Calculated properties

Calculations on Sn3Ge2Si7 [P3m1, trigonal] with mTASK (remark: doubtful) yield a me* of 0.14 m_e.
With LDA+U, we obtain for ZrCaN2O8 [P-3, trigonal] (remark: doubtful) a me* of 4.73 m_e.
Calculations on SbGaS2Se [Cm, monoclinic] with HSE06 hybrid DFT yield a me* of 0.45 m_e.
Calculations on AlGa3Se2S2 [P3m1, trigonal] with PBEsol+D3(BJ) yield a me* of 0.52 m_e.
Calculations on Mg2HfGeO6 [R3] with r2SCAN meta-GGA yield a me* of 0.50 m_e.
With HSE06+D3, we obtain for face-centered cubic Ar (at 4.5 GPa) a me* of 0.48 m_e. As measured, Ar (solid, Fm-3m) at ambient pressure has an electron mass of 0.45 m_e (from Wannier series of CH3I impurity, impurity exciton spectra).
Calculations on CdCa2PSb [Cmc2_1, orthorhombic] (uniaxial strain ε = -1% along [100]) with r2SCAN meta-GGA (remark: doubtful) yield a me* of 0.32 m_e.
With WC, we obtain for InCsS2 [R-3m, rhombohedral] (lattice fixed to that of CsScS2) (remark: doubtful) a me* of 0.35 m_e.
Calculations on CaBaNH [P6_3mc, hexagonal] with TASK yield a me* of 2.75 m_e.
Calculations on a sheet of Ge2S3Se with r2SCAN-L (remark: doubtful) yield a me* of 0.30 m_e.
With DFT-LDA, we obtain for AlCdPS [R3m, rhombohedral] a me* of 0.17 m_e.
With HSE06+D3, we obtain for Se2S [P21] (-2.4% biaxial strain in the (001) plane) (remark: doubtful) a me* of 0.56 m_e.
With r2SCAN+rVV10+SOC, we obtain for C4H20Cl6Ir2O6 [P-1, triclinic] (uniaxial strain ε = -1.5% along [100]) (remark: doubtful) a me* of 3.96 m_e.
Calculations on Br [Cmce, orthorhombic] (at 1 GPa) with DFT-LDA yield a me* of 0.77 m_e.
Calculations on GaInCdGeN4 [I-4, tetragonal] (-3% [100] uniaxial strain, lateral dimensions fixed) with MS0 yield a me* of 0.10 m_e.
Calculations on GaAl3P4S12Se4 [P1, triclinic] (under biaxial strain of -0.5% in the (001) plane) with DFT (PBEsol) yield a me* of 0.68 m_e.
Calculations on C6H3Cl3 [C2/c, monoclinic] (under biaxial strain of -0.8% in the (001) plane) with r2SCAN+rVV10 yield a me* of 3.36 m_e.
Calculations on C3H3N7O3 [P-1, triclinic] (under biaxial strain of -1.6% in the (100) plane) with r2SCAN+D3(BJ) yield a me* of 8.99 m_e.
With DFT-LDA, we obtain for MnY2S4 [Fd-3m, cubic] a me* of 0.17 m_e.
With DFT-LDA, we obtain for ZnAu2SiS4 [Pc, monoclinic] (remark: doubtful) a me* of 0.73 m_e.
With DFT (PBEsol), we obtain for InTlF6 [R-3, rhombohedral] a me* of 0.52 m_e.
With r2SCAN+D3(BJ), we obtain for CS2 [Pnma] (remark: doubtful) a me* of 1.47 m_e.
Calculations on FeAsO4 [C2] (on the lattice of FePO4) with DFT (PBEsol) (remark: doubtful) yield a me* of 4.15 m_e.
With GAM, we obtain for Ca2Zr2S3O3 [Fmm2] a me* of 0.53 m_e.